## Sc5NbZn4 in No. 123
r²SCAN results
mean Bader basin volume (Sc): 12.3 Å³
mean Bader basin volume (Nb): 30.4 Å³
mean Bader basin volume (Zn): 24.3 Å³

## TlCuF5 in C2/c
r2SCAN shifted to the HSE06 gap results
refractive index at 589 nm (at 6° from b): 1.63
refractive index at 589 nm (at 6° from c): 1.67
refractive index at 589 nm (perpendicular to the bc plane): 1.97

## Rh2NbGa in I4/mmm
r²SCAN results
reflectance (450 nm): 55 %
reflectance (550 nm): 53 %
reflectance (633 nm): 52 %
reflectance (650 nm): 52 %

## Sr2(PO4)I in No. 14
r²SCAN results
bulk over shear modulus: 1.86
longitudinal sound speed: 3.73 km/s
transverse sound speed: 2.09 km/s
mean sound speed: 2.32 km/s
Debye temperature: 255 K
minimum lattice thermal conductivity: 0.60 W/(m K)

## CrB-type ThPt
r²SCAN results
states at the Fermi level: 0.61 per eV per atom

## Sc2RhGa2 in No. 127
r²SCAN results
formation energy: -0.78 eV per atom

## Ni8SiP2 in No. 71
r²SCAN results
width of hyperbolic range: 0.00 eV
mean interband ε2 from 800 to 2500 nm: 47

## ScTi2Al2 in No. 127
r²SCAN results
mean Bader charge (Sc): 1.28 e
mean Bader charge (Ti): 0.69 e
mean Bader charge (Al): -1.33 e

## Ba2SrIn in No. 99
r²SCAN results
mean Bader basin volume (Ba): 53.2 Å³
mean Bader basin volume (Sr): 36.1 Å³
mean Bader basin volume (In): 57.3 Å³

## La6Zn5In in No. 65
r²SCAN results
wavelength (dip in reflectance): 650 nm
reflectance (dip in reflectance): 59 %

## C19H13N3 in No. 2
r2SCAN+rVV10 results
electron mass (at 2° from [1−10]): 9.7 m_e
electron mass (at 14° from [110]): 38 m_e

## Sr3BiO3Cl3 in Pnma
r²SCAN results
mean Bader basin volume (Sr): 18.1 Å³
mean Bader basin volume (Bi): 27.8 Å³
mean Bader basin volume (O): 16.6 Å³
mean Bader basin volume (Cl): 30.8 Å³

## CaLaIn in P63/mmc
r²SCAN results
remark: metallic, and in good metals electrons carry most of the heat
bulk over shear modulus: 1.51
longitudinal sound speed: 3.86 km/s
transverse sound speed: 2.29 km/s
mean sound speed: 2.54 km/s
Debye temperature: 238 K
minimum lattice thermal conductivity: 0.46 W/(m K)

## MnNiCuZn in No. 216
r²SCAN results
electrons per atom (filled shells, Mn 3d): 5.7
band centre from the Fermi level (filled shells, Mn 3d): -2.98 eV
electrons per atom (filled shells, Ni 3d): 9.0
band centre from the Fermi level (filled shells, Ni 3d): -1.92 eV
electrons per atom (filled shells, Cu 3d): 9.8
band centre from the Fermi level (filled shells, Cu 3d): -3.48 eV

## Ba3Cu2O6 in No. 139
r²SCAN results
computed band gap: 0.00 eV

## Co2FeSe4 in No. 12
r²SCAN results
nearest neighbours (Co–Se): 2.35 Å
nearest neighbours (Fe–Se): 2.52 Å

## VFe2Ir5 in No. 42
r²SCAN results
volume: 13.6 Å³ per atom

## LaCuAu4Ga2 in R-3m
r²SCAN results
plasma frequency: 5.32 eV
rms Fermi velocity: 7.93 ×10⁵ m/s
resistivity times mean free path: 14.2 ×10⁻¹⁶ Ω m²
lowest plasma frequency: 3.13 eV
highest plasma frequency: 6.13 eV
resistivity times mean free path along best axis: 10.9 ×10⁻¹⁶ Ω m²

## Zn2GeS4 in I-42m
HSE06 results
computed least direct gap: 3.62 eV
computed band gap with spin-orbit coupling: 3.61 eV

## Y3Mg2Zn in No. 123
r²SCAN results
unscreened plasma energy of free electrons: 3.07 eV
least unscreened plasma energy over polarisations: 2.99 eV
lowest plasmon: 11.84 eV
plasmonic quality −ε1/ε2 at 633 nm: 0.15
sunlight absorbed by an opaque piece: 44 %
daylight through a 10 nm film: 29 %

## RbNiUSe3 in No. 63
r2SCAN+rVV10 results
electrons per atom (filled shells, Rb 4p): 6.0
band centre from the Fermi level (filled shells, Rb 4p): -11.47 eV
electrons per atom (filled shells, Ni 3d): 8.8
band centre from the Fermi level (filled shells, Ni 3d): -1.68 eV
electrons per atom (filled shells, U 6d): 2.6
electrons per atom (filled shells, U 5f): 3.0

## Cs2GeCl4 in No. 139
r2SCAN+rVV10 results
electron density of states mass: 0.99 m_e
effective density of conduction states at 300 K: 2.5e+19 per cm³
distance to the next conduction band: 0.00 eV
hole mass: 0.22 m_e
hole density of states mass: 0.77 m_e
effective density of valence states at 300 K: 1.7e+19 per cm³

## Y3Zr3Rh9Si2 in No. 189
r²SCAN results
shear modulus: 70.0 GPa
Young's modulus: 184 GPa
Poisson ratio: 0.31
density: 8.61 g/cm³
hydrostatic bulk modulus: 164 GPa
universal anisotropy index: 0.02

## ordered BaW0.5Mo0.5O4 in No. 82
r2SCAN shifted to the HSE06 gap results
refractive index at 589 nm (across c): 1.95
refractive index at 589 nm (along c): 1.93